Computed values

Bi₂Se₂Te (space group I4/mmm) by LDA => DOS near E_F (about ±0.2 eV) 0.350 states/eV per atom
NbMoN2 (space group P-3m1) by r²SCAN => DOS near E_F (about ±0.2 eV) 0.394 states/eV per atom, average Fermi velocity 6.050 10⁵ m/s
V3Cr3Ge2 (space group R32) by LDA => DOS near E_F (about ±0.2 eV) 0.505 states/eV per atom
P3-NaVS₂ by LDA (remark: not the ground state) => DOS near E_F (about ±0.2 eV) 1.034 states/eV per atom, average Fermi velocity 0.890 10⁵ m/s, spin polarization near the Fermi level 97.94 %, largest on-site spin moment 2.135 μB